Simulation summary

CaRhBi2 (P4/nmm), (101) surface, 8.2 Å film by SCAN+rVV10 => work function 4.19 eV
TiVCrMn (P4mm), (110) surface, 8.2 Å film by DFT-PBEsol => work function 4.65 eV
Nb2Hf3C3N2, film with its surfaces parallel to the (110) planes, thickness ≈ 9 Å, indices referred to the ordered cell, Ge substituted for the outermost C by DFT-r2SCAN => work function 4.53 eV
Sc2SnN (R-3m), (11-20) surface, 4.9 Å film by DFT-PBEsol => work function 2.97 eV
(010)-oriented monoclinic UNa2O3 surface (#12), 10.2 Å slab by DFT-PBEsol (remark: doubtful) => work function 2.33 eV
(100)-oriented orthorhombic AuV5 surface (#65), 8.7 Å slab by DFT-HSE06 => work function 4.75 eV
(110)-oriented tetragonal Zn5Ag4Hf surface (#123), 6.5 Å slab by DFT-PBEsol => work function 4.44 eV
(010)-oriented orthorhombic Sn2InPd2RhY3 surface (#38), 6.6 Å slab by DFT-HSE06 (remark: doubtful) => work function 3.43 eV
Pt3SeS5, aluminum incorporated on the platinum sublattice (AlPt) (next to 6 S) in a sheet, substituted fraction x = 1/9 by DFT-PBEsol (remark: doubtful) => work function 6.06 eV
(001)-oriented tetragonal RhIr2 surface (#139), 11.4 Å slab by DFT-r2SCAN => work function 5.66 eV
(10-10)-oriented hexagonal Ga3CoLa3Ge2 surface (#189), 18.6 Å slab by SOGGA => work function 2.66 eV
(001)-oriented monoclinic Mo3W4 surface (#12), 5.2 Å slab by DFT-PBEsol => work function 4.12 eV